Calculated properties

Sr3Ga2As4 (space group C2/c) | r2SCAN+rVV10 | bulk modulus B_0: 50 GPa
Al₅As₃Se₃ (space group Pmm2, #25) | a thermal average over PBEsol's bands (fitted to HSE06's, with spin-orbit coupling) | hole conductivity effective mass (HSE06 bands): 1.074 m₀
Ca5ScO6 (space group C2/m) | DFT-r2SCAN | electrical resistivity due to phonon scattering at 300 K in the direction of highest conductivity (r²SCAN plus any spin-orbit coupling correction): 22.61 μΩ·cm
ZrMoAl (space group Cmcm, #63) | DFT-r2SCAN | net magnetization: 0.00 Bohr magnetons per atom